crystal, symmetry, theory, result
orthorhombic ZnAl2SiP4, Pmn21, r2SCAN+rVV10, lowest optical phonon frequency at Γ 87 1/cm; wavenumber of the highest vibrational mode at the Brillouin zone center with TO–LO splitting 517 1/cm
cubic Sr3Zn3As4, I-43d, r2SCAN+rVV10, lowest optical phonon frequency at Γ 39 1/cm; wavenumber of the highest vibrational mode at the Brillouin zone center with TO–LO splitting 208 1/cm
orthorhombic TlPbCl3, Cmcm, r2SCAN+rVV10, lowest optical phonon frequency at Γ 23 1/cm; wavenumber of the highest vibrational mode at the Brillouin zone center with TO–LO splitting 233 1/cm; average polar-mode frequency ⟨ω⟩ 68 1/cm
OsSbAs, Pmn21, r2SCAN, lowest optical phonon frequency at Γ 105 1/cm; highest zone-centre vibrational wavenumber excluding the longitudinal-optical (LO) shift 284 1/cm
orthorhombic InTeCl, Pnnm, r2SCAN+rVV10, lowest optical phonon frequency at Γ 23 1/cm; wavenumber of the highest vibrational mode at the Brillouin zone center with TO–LO splitting 327 1/cm
olivine-type Na2BeF4, -, r2SCAN+rVV10, lowest optical phonon frequency at Γ 59 1/cm; wavenumber of the highest vibrational mode at the Brillouin zone center with TO–LO splitting 947 1/cm
rhombohedral NaBiF6, R-3, r2SCAN+rVV10, lowest optical phonon frequency at Γ 99 1/cm; wavenumber of the highest vibrational mode at the Brillouin zone center with TO–LO splitting 603 1/cm
orthorhombic Na5VS4Cl2, Amm2, r2SCAN+rVV10, lowest optical phonon frequency at Γ 71 1/cm; wavenumber of the highest vibrational mode at the Brillouin zone center with TO–LO splitting 511 1/cm; average polar-mode frequency ⟨ω⟩ 137 1/cm
tetragonal LaIr2B2C, I4/mmm, PBE, lowest optical phonon frequency at Γ 98 1/cm; highest zone-centre vibrational wavenumber excluding the longitudinal-optical (LO) shift 1185 1/cm
RbNa2B3O6, Cc, r2SCAN, lowest optical phonon frequency at Γ 50 1/cm
orthorhombic ordered Zr0.25Ti0.75H, Pmmm, PBEsol, lowest optical phonon frequency at Γ 93 1/cm; highest zone-centre vibrational wavenumber excluding the longitudinal-optical (LO) shift 1435 1/cm; vibrational frequency of hydrogen moving in phase with its own copies 1315 1/cm
Li5Ir2AlSi2, R-3m, PBE, lowest optical phonon frequency at Γ 41 1/cm; highest zone-centre vibrational wavenumber excluding the longitudinal-optical (LO) shift 514 1/cm; root mean square phonon frequency ω_rms 309 1/cm